Computed values

tetragonal CaRuGa$_2$ (P4/mmm, no. 123); optB88-vdW; density of states N(E) averaged over approximately E$_F$ ± 0.2 eV: 0.337 states/eV per atom; mean carrier speed at the Fermi energy: 5.021 10⁵ m/s
TaNb6Zn (Pm-3); LDA; density of states N(E) averaged over approximately E$_F$ ± 0.2 eV: 1.142 states/eV per atom
HfSeTe (P3m1); BEEF-vdW; density of states N(E) averaged over approximately E$_F$ ± 0.2 eV: 0.228 states/eV per atom
Fe5Pt (Cmmm); rev-vdW-DF2; density of states N(E) averaged over approximately E$_F$ ± 0.2 eV: 0.674 states/eV per atom; spin polarization ratio near the Fermi energy: -47.80 %; highest spin magnetic moment among all atomic sites: 2.666 μB
tetragonal BaCa$_2$Zn (P4/mmm, no. 123); vdW-DF-cx; density of states N(E) averaged over approximately E$_F$ ± 0.2 eV: 1.093 states/eV per atom; mean carrier speed at the Fermi energy: 2.785 10⁵ m/s
trigonal SrGa$_2$Ge$_2$ (P$\bar{3}$m1, no. 164); LDA; density of states N(E) averaged over approximately E$_F$ ± 0.2 eV: 0.203 states/eV per atom
ZrMoSe3Te (P3m1), at 2 GPa; r²SCAN+rVV10; density of states N(E) averaged over approximately E$_F$ ± 0.2 eV: 0.372 states/eV per atom
orthorhombic TiIr (Cmmm, no. 65), (001) in-plane biaxial strain of +1.5%, no out-of-plane cell relaxation; LDA; density of states N(E) averaged over approximately E$_F$ ± 0.2 eV: 0.821 states/eV per atom; mean carrier speed at the Fermi energy: 3.468 10⁵ m/s